Simulation summary

O vacancy with 2 N replacing 2 neighboring O near the a-SiO$_{2}$/a-InGaZnO$_{4}$ interface (model 2), 0.5 Å from interface 2 on the amorphous InGaZnO$_{4}$ side
functional: DFT-HSE06
remark: one site in one model; involves a charge at which two N have bonded as N2 or its anion; the defect moves or rebonds away from this site
largest Hirshfeld spin of one atom, on N (charge state +3): 0.45 μB